HISS run on 4H-SiC (space group P63mc, #186), substitutional N impurity at the C site adjacent to a substitutional O impurity at the C site (N_C–O_C), hexagonal and quasi-cubic C sites, net spin 0 μB at charge +1 and 1 μB at charge 0, metastable configuration at charge +1 (remark: one charge is never the lowest (negative U); from an extrapolated curve; such values missed their lab check) finished: reorganization energy in charge state 0, from the optimized geometry of charge state +1 = 1.08 eV